formula; space group; method; result; experiment
As4S3; P21/m; r2SCAN+rVV10; "volumetric mass density 3.53 g cm⁻³; energy relative to competing phases 22 meV per atom; cohesive energy 3.19 eV per atom"; As4S3 (dimorphite I, Pnma): density 3.51 g/cm³
Cu₃Ti; Pmmn; DFT-r2SCAN; "volumetric mass density 7.86 g cm⁻³; energy relative to competing phases 7 meV per atom; cohesive energy 4.19 eV per atom; electronic DOS g(EF) 0.64 per eV per atom"; -
AlRu₂Sc; Fm-3m; DFT-r2SCAN; "volumetric mass density 7.72 g cm⁻³; energy relative to competing phases 35 meV per atom; cohesive energy 5.65 eV per atom; electronic DOS g(EF) 0.99 per eV per atom"; -
Y₂TeS₂; Immm; r2SCAN+rVV10; "volumetric mass density 4.11 g cm⁻³; energy relative to competing phases 15 meV per atom; cohesive energy 5.63 eV per atom"; -
GaCsSO₃Cl₃F; P1; r2SCAN+rVV10; "volumetric mass density 2.87 g cm⁻³; energy relative to competing phases 35 meV per atom; cohesive energy 3.76 eV per atom"; -
Pr₃Sr₂As₄Br; P6₃/mmc; r2SCAN+rVV10; "volumetric mass density 5.47 g cm⁻³; energy relative to competing phases 21 meV per atom"; -
Pb₂Se₁₁; P1; r2SCAN+rVV10; "volumetric mass density 5.68 g cm⁻³; energy relative to competing phases 38 meV per atom; cohesive energy 2.93 eV per atom"; -
CsRb2Ca2VMo2O12; C2/c; DFT-r2SCAN; "volumetric mass density 3.56 g cm⁻³; cohesive energy 5.41 eV per atom"; -
Ru₄Si₃; Pnma; DFT-r2SCAN; "volumetric mass density 9.13 g cm⁻³; energy relative to competing phases 11 meV per atom; cohesive energy 6.15 eV per atom; electronic DOS g(EF) 0.39 per eV per atom"; -
GeSeS; Pmm2; r2SCAN+rVV10; "volumetric mass density 4.19 g cm⁻³; energy relative to competing phases 50 meV per atom; cohesive energy 3.58 eV per atom"; GeSeS (β): density 3.6 g/cm³ (phase obtained by shock compression)
Be₄Cu₃Ni; Im-3m; DFT-r2SCAN; "volumetric mass density 6.34 g cm⁻³; cohesive energy 4.13 eV per atom; electronic DOS g(EF) 0.322 per eV per atom"; -
MgZnS2; P-4m2; r2SCAN+rVV10; "volumetric mass density 3.06 g cm⁻³; energy relative to competing phases 46 meV per atom; cohesive energy 3.70 eV per atom"; -
ThCr2Si2-type Pd₂SrSb₂; -; r2SCAN+rVV10; "volumetric mass density 7.71 g cm⁻³; energy relative to competing phases 15 meV per atom; cohesive energy 4.10 eV per atom; electronic DOS g(EF) 0.35 per eV per atom"; -
HoOCl; P4/nmm; DFT-r2SCAN; "volumetric mass density 7.22 g cm⁻³; energy relative to competing phases 24 meV per atom"; -
Sn₅Ba₁₃Te₁₂; P-3m1; DFT-PBEsol; "volumetric mass density 5.46 g cm⁻³; energy relative to competing phases 25 meV per atom; electronic DOS g(EF) 0.07 per eV per atom"; -
MgGaAlO4; Imma; DFT-r2SCAN; "volumetric mass density 4.51 g cm⁻³; energy relative to competing phases 21 meV per atom; cohesive energy 5.61 eV per atom"; -